Calculated properties

amorphous SiO2 surface bearing 4.1 OH per square nanometre, etch step (*O)3Si(OH) + HF(g) + H2O(g) → (*O)3SiF + H2O(g) + H2O(g) (HF replacing OH, with H2O as the proton's relay), at a site where one Si atom starts bonded to O at 1.60, O at 1.63, O at 1.64, O at 1.64 Å, 1.45 nm² cell; RPBE//r2SCAN+rVV10 (remark: not checked against measurements; one patch of a glass that a learned potential made; one site of one small amorphous model; the surface is metastable, as it has a lower form); co-adsorption energy of both molecules before reaction (negative if bound) -0.78 eV; net reaction energy including product desorption, relative to the separated reactants -0.45 eV; ΔE_rxn (separated reactants → adsorbed products, before desorption) -0.79 eV; energy to desorb both gaseous products 0.34 eV
β-Si3N4(0001) with 6.0 surface NH2 and 6.0 surface NH species per square nanometre, reaction N-BCl2* + NH3 + NH3 → N-BCl(NH2)* + NH3·HCl (co-reactant's ligand exchange; following N-H* + BCl3 → N-BCl2* + HCl; the grafted B is bonded to one NH of the surface), 1.50 nm² cell; ωB97M-V//r2SCAN+rVV10 with a CCSD(T) cluster correction (remark: not checked against measurements); co-adsorption energy of both molecules before reaction, negative if bound -1.31 eV; ΔE_rxn from the separated reactants to the adsorbed products, prior to desorption -1.30 eV
(110)-oriented germanium in which every top surface atom carries one H atom, etch step (*Ge)(*GeH)2GeH + H2O(g) + H2O(g) → (*Ge)(*GeH)2Ge(OH) + H2(g) + H2O(g) (H2O replacing H, with a second H2O as the proton's relay), 1.36 nm² cell; HSE06-D3(BJ)//r2SCAN+rVV10 (remark: not checked against measurements); co-adsorption energy of the two reactant molecules (negative if bound) -0.50 eV; energy of the separated products relative to the separated reactants 0.09 eV; ΔE (separated reactants → adsorbed products) -0.32 eV; ΔE_des for removal of both gas-phase products 0.41 eV
Si(111) with a full layer of H, one on each top Si atom, etch step (*Si)SiH(OH)2 + HF(g) + H2O(g) → *SiH + H2O(g) + SiHF(OH)2(g) (HF breaking the last Si-Si back bond, with H2O as the proton's relay), 1.15 nm² cell; ωB97M-V//r2SCAN+rVV10 with a CCSD(T) cluster correction (remark: not checked against measurements); co-adsorption energy of both molecules before reaction (negative if bound) -0.93 eV; net reaction energy including product desorption, relative to the separated reactants -1.39 eV; ΔE_rxn (separated reactants → adsorbed products, before desorption) -1.90 eV; energy to desorb both gaseous products 0.51 eV
Si0.5Ge0.5(100) with each Si–Ge dimer capped by OH at Si and H at Ge, alternating sides along the row, etch step (*Ge)2(*GeH)Si(OH) + HF(g) + HF(g) → (*Ge)2(*GeH)SiF + HF(g) + H2O(g) (HF replacing OH, with a second HF as the proton's relay), at the Si that starts bonded to O at 1.66, Ge at 2.39, Ge at 2.39 and Ge at 2.46 Å, whose 1.66 Å bond breaks, 1.22 nm² cell; rev-vdW-DF2//r2SCAN+rVV10 (remark: not checked against measurements; one random arrangement of the alloy); co-adsorption energy of the two reactant molecules (negative if bound) -1.16 eV; energy of the separated products relative to the separated reactants -0.36 eV; ΔE (separated reactants → adsorbed products) -1.22 eV; ΔE_des for removal of both gas-phase products 0.86 eV